Calculated properties

crystal  case  functional  remark  s-orbital spin population in the atom's PAW sphere [electrons]  atomic p spin population (PAW sphere) [electrons]
non-crystalline InGaZnO4  O atom (neighbours Ga at 1.81 Å (which has 4 O), In at 2.16 Å (6 O), In at 2.26 Å (6 O); 3.22 Å from the defect) at an O vacancy with one H 3.5 Å away (charge 0; as H on metal; the missing O was bonded to 1 In, 1 Ga and 2 Zn; the metals nearest to the vacant site are Zn at 1.6 Å, Ga at 2.1 Å, Zn at 2.2 Å, Zn at 2.2 Å and Zn at 3.6 Å)  DFT-r2SCAN  a learned potential made the glass; this form is never the stable one in HSE06  0.002  0.054